First-principles data

With r²SCAN+rVV10, we obtain for wurtzite GaN with Sr on 4.17% of the cation sites and Si on 4.17% of the cation sites (stress-free, one quasi-random Ga44Sr2Si2N48 cell, single domain) a clamped-ion piezoelectric stress constant e33 of -0.85 C/m2, an internal-strain contribution to the piezoelectric constant e33 of 1.61 C/m2 and a clamped-ion elastic stiffness constant c33 of 446 GPa.
Calculations on polar orthorhombic (Pca21) Hf0.5Zr0.5O2 with Er on 6.25% of the cation sites and compensating vacancies on 1.56% of the O sites ((001) film at 0% biaxial strain, one quasi-random Hf15Zr15Er2O63 cell, single domain, axis 1 the long one and 3 along the polarization as counted from fluorite) with r²SCAN+rVV10 yield a clamped-ion piezoelectric stress constant e33 of 0.60 C/m2, an internal-strain contribution to the piezoelectric constant e33 of -2.00 C/m2 and a clamped-ion elastic stiffness constant c33 of 430 GPa.
Calculations on wurtzite AlN with Mg on 4.17% of the cation sites and V on 2.08% of the cation sites (stress-free, one quasi-random Al45Mg2VN48 cell, single domain) with r²SCAN+rVV10 yield a clamped-ion piezoelectric stress constant e33 of -0.45 C/m2, an internal-strain contribution to the piezoelectric constant e33 of 2.00 C/m2 and a clamped-ion elastic stiffness constant c33 of 459 GPa.
With r²SCAN+rVV10, we obtain for polar Pca2₁ HfO2 containing Ca on 6.25% of cation sites together with compensating O-site vacancies on 3.12% of O sites (Hf30Ca2O62 SQS (one configuration), (111) film, in-plane strain -2% biaxial, single domain, long axis labelled 1, polarization axis labelled 3 with its sense taken from the fluorite parent) a clamped-ion piezoelectric stress constant e33 of 0.54 C/m2, an internal-strain contribution to the piezoelectric constant e33 of -2.14 C/m2 and a clamped-ion elastic stiffness constant c33 of 455 GPa.
With r²SCAN+rVV10, we obtain for polar orthorhombic (Pca21) HfO2 with Sr on 3.12% of the cation sites and compensating vacancies on 1.56% of the O sites ((111) film at -3% biaxial strain, one quasi-random Hf31SrO63 cell, single domain, axis 1 the long one and 3 along the polarization as counted from fluorite) a clamped-ion piezoelectric stress constant e33 of 0.57 C/m2, an internal-strain contribution to the piezoelectric constant e33 of -2.83 C/m2 and a clamped-ion elastic stiffness constant c33 of 475 GPa.
Calculations on wurtzite AlN with Sb on 25% of the cation sites (stress-free, one quasi-random Al36Sb12N48 cell, single domain) with r²SCAN+rVV10 yield a clamped-ion piezoelectric stress constant e33 of -0.78 C/m2, an internal-strain contribution to the piezoelectric constant e33 of 0.96 C/m2 and a clamped-ion elastic stiffness constant c33 of 393 GPa.
Calculations on wurtzite Zn0.67Mg0.33O with La on 8.33% of the cation sites and compensating vacancies on 4.17% of the cation sites (stress-free, one quasi-random Zn26Mg16La4O48 cell, single domain) with r²SCAN+rVV10 yield a clamped-ion piezoelectric stress constant e33 of -0.45 C/m2, an internal-strain contribution to the piezoelectric constant e33 of 1.94 C/m2 and a clamped-ion elastic stiffness constant c33 of 272 GPa.
Calculations on polar Pca2₁ ZrO2 containing Ni on 6.25% of cation sites together with compensating O-site vacancies on 3.12% of O sites (σ = 0, Zr30Ni2O62 SQS (one configuration), monodomain, direction 1 = longest axis, direction 3 = +P defined from the fluorite structure) with r²SCAN+rVV10 yield a clamped-ion piezoelectric stress constant e33 of 0.54 C/m2, an internal-strain contribution to the piezoelectric constant e33 of -1.33 C/m2 and a clamped-ion elastic stiffness constant c33 of 424 GPa.
Calculations on wurtzite GaN with B on 6.25% of the cation sites (stress-free, one quasi-random Ga45B3N48 cell, single domain) with r²SCAN+rVV10 yield a clamped-ion piezoelectric stress constant e33 of -0.86 C/m2, an internal-strain contribution to the piezoelectric constant e33 of 1.56 C/m2 and a clamped-ion elastic stiffness constant c33 of 484 GPa.
With r²SCAN+rVV10, we obtain for polar orthorhombic ZrO2 (space group 29) with a cation-site Ge fraction of 6.25% (Zr30Ge2O64 SQS (one configuration), (001) film, in-plane strain +1% biaxial, single domain, long axis labelled 1, polarization axis labelled 3 with its sense taken from the fluorite parent) a clamped-ion piezoelectric stress constant e33 of 0.55 C/m2, an internal-strain contribution to the piezoelectric constant e33 of -2.62 C/m2 and a clamped-ion elastic stiffness constant c33 of 424 GPa.
Calculations on the polar o-phase of Hf0.5Zr0.5O2 (Pca2_1) with Si substituting 6.25% of the cations and 1.56% of the O sites left vacant without charge compensation (σ = 0, Hf15Zr15Si2O63 SQS (one configuration), monodomain, direction 1 = longest axis, direction 3 = +P defined from the fluorite structure) with r²SCAN+rVV10 yield a clamped-ion piezoelectric stress constant e33 of 0.53 C/m2, an internal-strain contribution to the piezoelectric constant e33 of -2.04 C/m2 and a clamped-ion elastic stiffness constant c33 of 456 GPa.
With r²SCAN+rVV10, we obtain for polar Pca2₁ Hf0.5Zr0.5O2 containing Mg on 3.12% of cation sites together with compensating O-site vacancies on 1.56% of O sites (Zr16Hf15MgO63 SQS (one configuration), (111) film, in-plane strain +1% biaxial, single domain, long axis labelled 1, polarization axis labelled 3 with its sense taken from the fluorite parent) a clamped-ion piezoelectric stress constant e33 of 0.59 C/m2, an internal-strain contribution to the piezoelectric constant e33 of -1.85 C/m2 and a clamped-ion elastic stiffness constant c33 of 424 GPa.
With r²SCAN+rVV10, we obtain for polar orthorhombic (Pca21) Hf0.5Zr0.5O2 with Ba on 3.12% of the cation sites and compensating vacancies on 1.56% of the O sites ((001) film at -3% biaxial strain, one quasi-random Zr16Hf15BaO63 cell, single domain, axis 1 the long one and 3 along the polarization as counted from fluorite) (remark: functionals disagree widely) a clamped-ion piezoelectric stress constant e33 of 0.64 C/m2 and an internal-strain contribution to the piezoelectric constant e33 of -1.33 C/m2.
With r²SCAN+rVV10, we obtain for polar Pca2₁ Hf0.5Zr0.5O2 containing Gd on 12.5% of cation sites together with compensating O-site vacancies on 3.12% of O sites (Hf14Zr14Gd4O62 SQS (one configuration), (001) film, in-plane strain +2% biaxial, single domain, long axis labelled 1, polarization axis labelled 3 with its sense taken from the fluorite parent) a clamped-ion piezoelectric stress constant e33 of 0.48 C/m2, an internal-strain contribution to the piezoelectric constant e33 of -2.18 C/m2 and a clamped-ion elastic stiffness constant c33 of 395 GPa.
Calculations on wurtzite AlN with Y on 25% of the cation sites, with the dopants filling whole columns along c (stress-free, Al36Y12N48 cell, single domain) with r²SCAN+rVV10 yield a clamped-ion piezoelectric stress constant e33 of -0.48 C/m2, an internal-strain contribution to the piezoelectric constant e33 of 2.29 C/m2 and a clamped-ion elastic stiffness constant c33 of 395 GPa.
With r²SCAN+rVV10, we obtain for w-AlN:In with In at 33.3% of cation sites ((0001) film, equibiaxial strain +3%, one SQS realization (Al32In16N48), single polarization domain) a clamped-ion piezoelectric stress constant e33 of -0.44 C/m2, an internal-strain contribution to the piezoelectric constant e33 of 2.32 C/m2 and a clamped-ion elastic stiffness constant c33 of 374 GPa.
Calculations on ZrO2:(In,Nb) in the polar Pca2₁ phase, on 3.12% and 3.12% of cation sites respectively (σ = 0, Zr30InNbO64 SQS (one configuration), monodomain, direction 1 = longest axis, direction 3 = +P defined from the fluorite structure) with r²SCAN+rVV10 yield a clamped-ion piezoelectric stress constant e33 of 0.66 C/m2, an internal-strain contribution to the piezoelectric constant e33 of -2.34 C/m2 and a clamped-ion elastic stiffness constant c33 of 422 GPa.
With r²SCAN+rVV10, we obtain for polar orthorhombic (Pca21) ZrO2 with Mg on 3.12% of the cation sites and compensating vacancies on 1.56% of the O sites ((001) film at +2% biaxial strain, one quasi-random Zr31MgO63 cell, single domain, axis 1 the long one and 3 along the polarization as counted from fluorite) a clamped-ion piezoelectric stress constant e33 of 0.57 C/m2, an internal-strain contribution to the piezoelectric constant e33 of -2.64 C/m2 and a clamped-ion elastic stiffness constant c33 of 400 GPa.
Calculations on polar Pca2₁ Hf0.5Zr0.5O2 containing Gd on 6.25% of cation sites together with compensating O-site vacancies on 1.56% of O sites (Hf15Zr15Gd2O63 SQS (one configuration), (001) film, in-plane strain -3% biaxial, single domain, long axis labelled 1, polarization axis labelled 3 with its sense taken from the fluorite parent) with r²SCAN+rVV10 (remark: functionals disagree widely) yield a clamped-ion piezoelectric stress constant e33 of 0.66 C/m2 and an internal-strain contribution to the piezoelectric constant e33 of -1.48 C/m2.
With r²SCAN+rVV10, we obtain for w-AlN:Ga with Ga at 50% of cation sites (zero external stress, random alloy modelled by one Al24Ga24N48 SQS, no domain walls) a clamped-ion piezoelectric stress constant e33 of -0.67 C/m2, an internal-strain contribution to the piezoelectric constant e33 of 1.75 C/m2 and a clamped-ion elastic stiffness constant c33 of 476 GPa.
Calculations on polar orthorhombic (Pca21) HfO2 with Al on 6.25% of the cation sites and compensating vacancies on 1.56% of the O sites ((001) film at -1% biaxial strain, one quasi-random Hf30Al2O63 cell, single domain, axis 1 the long one and 3 along the polarization as counted from fluorite) with r²SCAN+rVV10 yield a clamped-ion piezoelectric stress constant e33 of 0.58 C/m2, an internal-strain contribution to the piezoelectric constant e33 of -1.59 C/m2 and a clamped-ion elastic stiffness constant c33 of 472 GPa.
With r²SCAN+rVV10, we obtain for polar Pca2₁ ZrO2 containing Cr on 6.25% of cation sites together with compensating O-site vacancies on 1.56% of O sites (σ = 0, Zr30Cr2O63 SQS (one configuration), monodomain, direction 1 = longest axis, direction 3 = +P defined from the fluorite structure) a clamped-ion piezoelectric stress constant e33 of 0.63 C/m2, an internal-strain contribution to the piezoelectric constant e33 of -2.33 C/m2 and a clamped-ion elastic stiffness constant c33 of 420 GPa.
With r²SCAN+rVV10, we obtain for polar orthorhombic (Pca21) HfO2 with Al on 6.25% of the cation sites and Nb on 6.25% of the cation sites ((001) film at 0% biaxial strain, one quasi-random Hf28Al2Nb2O64 cell, single domain, axis 1 the long one and 3 along the polarization as counted from fluorite) a clamped-ion piezoelectric stress constant e33 of 0.59 C/m2, an internal-strain contribution to the piezoelectric constant e33 of -2.10 C/m2 and a clamped-ion elastic stiffness constant c33 of 460 GPa.
Calculations on wurtzite AlN with B on 8.33% of the cation sites ((0001) film at -2% biaxial strain, one quasi-random Al44B4N48 cell, single domain) with r²SCAN+rVV10 yield a clamped-ion piezoelectric stress constant e33 of -0.55 C/m2, an internal-strain contribution to the piezoelectric constant e33 of 1.48 C/m2 and a clamped-ion elastic stiffness constant c33 of 536 GPa.